Computed values

compound & space group & theory & result \\
\hline
NpIn3 & Pm-3m & r²SCAN & mean Bader basin volume (Np) 23.7 Å³; mean Bader basin volume (In) 25.4 Å³ \\
orthorhombic IrY$_2$B$_{10}$ & Pbam, no. 55 & r²SCAN & mean Bader basin volume (Y) 14.1 Å³; mean Bader basin volume (Ir) 18.4 Å³; mean Bader basin volume (B) 8.7 Å³ \\
monoclinic Cr$_2$FeBi$_3$O$_{12}$ & C2/c, no. 15 & r2SCAN+U & mean Bader basin volume (Bi) 17.5 Å³; mean Bader basin volume (Fe) 8.9 Å³; mean Bader basin volume (Cr) 6.8 Å³; mean Bader basin volume (O) 13.8 Å³ \\
monoclinic NpAuNa$_2$O$_6$ & C2/m, no. 12 & r²SCAN & mean Bader basin volume (Na) 8.7 Å³; mean Bader basin volume (Au) 20.1 Å³; mean Bader basin volume (Np) 13.5 Å³; mean Bader basin volume (O) 15.1 Å³ \\